Within RPBE, GB diffusion of F in bcc W (along the Σ5(310)[001] STGB) (remark: the same calculation in r2SCAN missed its lab check) is found to have a ΔE_seg (reference: most stable solute site in bulk W, negative = segregation favored) of -2.56 eV.